PBEsol run on Ca6Al3GaAs8 (P1) finished: longitudinal sound velocity vl (polycrystalline) = 4.943 km/s, transverse wave speed cT in a polycrystalline solid = 2.847 km/s, Debye characteristic temperature from elastic data = 328.1 K
PET-OMAD-S (machine-learned potential) run on antiperovskite Y3TlC finished: longitudinal sound velocity vl (polycrystalline) = 4.829 km/s, transverse wave speed cT in a polycrystalline solid = 3.017 km/s, Debye characteristic temperature from elastic data = 348.2 K
PBEsol run on Nb3ZnPt4 (I4/mmm) finished: longitudinal sound velocity vl (polycrystalline) = 5.047 km/s, transverse wave speed cT in a polycrystalline solid = 2.659 km/s, Debye characteristic temperature from elastic data = 354.6 K
PBEsol run on Sr2CoIrIn4 (Amm2) finished: longitudinal sound velocity vl (polycrystalline) = 3.477 km/s, transverse wave speed cT in a polycrystalline solid = 1.904 km/s, Debye characteristic temperature from elastic data = 222.2 K
PBEsol run on triclinic Al1 O1 P1 Se2 Te1 (P1, no. 1) finished: longitudinal sound velocity vl (polycrystalline) = 3.195 km/s, transverse wave speed cT in a polycrystalline solid = 1.905 km/s, Debye characteristic temperature from elastic data = 215.4 K
PBEsol run on orthorhombic B2 Fe3 Mn1 (Fmm2, no. 42) finished: longitudinal sound velocity vl (polycrystalline) = 7.584 km/s, transverse wave speed cT in a polycrystalline solid = 4.575 km/s, Debye characteristic temperature from elastic data = 735.8 K
PET-OMat-S (machine-learned potential) run on cubic Au1 Ga1 Li1 Sc1 (F-43m, no. 216) finished: longitudinal sound velocity vl (polycrystalline) = 4.319 km/s, transverse wave speed cT in a polycrystalline solid = 2.356 km/s, Debye characteristic temperature from elastic data = 306.6 K
PET-OMAD-S (machine-learned potential) run on cubic Ga1 W3 (Pm-3n, no. 223) finished: longitudinal sound velocity vl (polycrystalline) = 4.861 km/s, transverse wave speed cT in a polycrystalline solid = 2.569 km/s, Debye characteristic temperature from elastic data = 345.4 K